First-principles data

* cubic AlRh [Pm-3m, no. 221], Ti_Rh at the (110) APB, fault vector 1/2[1-11], slid laterally off the ideal configuration: DFT-r2SCAN magnetic moment of Ti (far from the fault) 1.28 μB
* tetragonal MoSi2 [I4/mmm, no. 139], interstitial Ti (Ti_{i}) diffusion: DFT-r2SCAN magnetic moment of Ti (in the lowest state) 0.0 μB, relaxation volume (in the lowest state) 24.4 Å³, shortest Ti-Si distance (in the lowest state) 2.33 Å, shortest Ti-Mo distance (in the lowest state) 2.44 Å
* Al3Sc [Pm-3m], Ti on Al's site at the coherent twin boundary on (111): DFT-r2SCAN magnetic moment of Ti (on the site nearest the fault plane) 1.30 μB, magnetic moment of Ti (far from the fault) 1.27 μB